DFT results

CsRbK2I4 in P2/m
functional: B1WC
computed lowest direct bandgap: 4.844 eV

ordered Ti0.5Hf0.5O2 in I41/a
functional: DFT (LDA)
computed lowest direct bandgap: 3.338 eV

K2AgIrCl6 in P-3m1, -0.5% uniaxial strain along [1-100]
functional: rSCAN
computed lowest direct bandgap: 2.358 eV

Cs2RbI3 in P-3m1
functional: DFT (PBEsol)
computed lowest direct bandgap: 3.841 eV

GaAlB2N4 in Cm
functional: hybrid DFT (HSE06)
computed lowest direct bandgap: 4.913 eV

HfLa2MgO6 in R-3
functional: hybrid DFT (HSE06)
computed lowest direct bandgap: 6.340 eV
harmonic mean of the directional hole effective masses: 1.032 m_0

CdN2Si in I-42d
functional: hybrid DFT (HSE06)
computed lowest direct bandgap: 3.613 eV

CdPbS2 in R3m
functional: DFT (r2SCAN)
computed lowest direct bandgap: 1.661 eV

LaClBrI in R3m
functional: LAK
computed lowest direct bandgap: 3.213 eV

2H-SiC in P63mc, -1.5% biaxial strain in the (11-20) plane
functional: DD-r2SCANH
computed lowest direct bandgap: 5.296 eV
measured: unstrained SiC (3C, F-43m): smallest direct gap 6.0 eV (298 K)

HRbS in P21/m, biaxial ε_∥ = -1.5%, (010) plane
functional: DFT (r2SCAN)
computed lowest direct bandgap: 3.716 eV

ordered YSc0.5In0.5N2 in P4mm, biaxial ε_∥ = +2%, (001) plane
functional: SCAN
computed lowest direct bandgap: 0.892 eV

CuHg2GaTe4 in Cm, on the lattice of CuHg2InTe4
functional: HISS
computed lowest direct bandgap: 0.462 eV

IrNbPb in F-43m
functional: PBE0+SOC
computed lowest direct bandgap: 2.475 eV
Voigt–Reuss–Hill shear modulus: 66.90 GPa
Young's modulus (Voigt–Reuss–Hill average): 178.9 GPa
c11: 272.5 GPa
c12: 137.8 GPa
c44: 66.61 GPa

Al2InN4Y in I-4
functional: DFT (LDA)
computed lowest direct bandgap: 2.131 eV

Pb3S2Se in C2/c, -1.6% biaxial strain in the (001) plane
functional: WC
remark: doubtful: the gap is so narrow that the bands may be crossed or inverted
computed lowest direct bandgap: 0.241 eV

Li2SiZn in F-43m
functional: hybrid DFT (HSE06)
computed lowest direct bandgap: 1.719 eV

Rb2TiCl6 in P-3m1
functional: r2SCAN-L
computed lowest direct bandgap: 2.223 eV

ilmenite-type GeO3Zn
functional: hybrid DFT (HSE06)
computed lowest direct bandgap: 4.614 eV

Bi2O4Sr in C2/m, biaxial ε_∥ = +1.5%, (100) plane
functional: r2SCAN+D3(BJ)-ATM
computed lowest direct bandgap: 3.203 eV

ordered Sn0.6Si0.3Ge0.1 in R3m
functional: r2SCANh
computed lowest direct bandgap: 0.260 eV

AlO3Sn in P-31m
functional: DFT (r2SCAN)
computed lowest direct bandgap: 2.637 eV

In2BP3 in I-4m2
functional: hybrid DFT (HSE06)
computed lowest direct bandgap: 1.089 eV

BrHORb2 in P21/m, +1% uniaxial deformation along [001], cell otherwise fixed
functional: DFT (r2SCAN)
computed lowest direct bandgap: 4.041 eV